First-principles data

[DFT-HSE06] Mg2CrTiN4 (P2/m): theoretical gap of one spin = 1.90 eV
[DFT-HSE06] Tl2SrV3F12 (C2/m): theoretical gap of one spin = 3.66 eV